Calculated properties

Calculations on one impact of a neutral 25 eV Ar atom on α-quartz SiO<sub>2</sub>(0001) with 9.7 geminal silanols per nm² after 9.7 OH per nm² were exchanged for Cl (0° incidence (along the normal), aimed 0.1 Å from the top Si atom, passing an Cl 1.5 Å above the top at 1.31 Å and an Si at the top at 0.10 Å, slab temperature 0 K, depths from the uppermost host atom, positive into the slab) with r²SCAN molecular dynamics (remark: one trajectory, not a mean) yield a distance from the projectile to its nearest atom (at 1.2 fs) of 3.66 Å, a distance from the projectile to its nearest atom (at 7.1 fs) of 3.06 Å, a distance from the projectile to its nearest atom (at 13 fs) of 2.50 Å, a distance from the projectile to its nearest atom (at 19 fs) of 2.05 Å, a distance from the projectile to its nearest atom (at 24.1 fs) of 1.90 Å and a distance from the projectile to its nearest atom (at 26.9 fs) of 1.96 Å.